First-principles data

reaction RuO(dmpd)* → RuO* + dmpd* on Ru(10-11), dmpd: 2,4-dimethylpentadienyl by r2SCAN+rVV10//rev-vdW-DF2 (remark: this method puts whole depositions too far uphill) => reaction energy with each species adsorbed separately -0.37 eV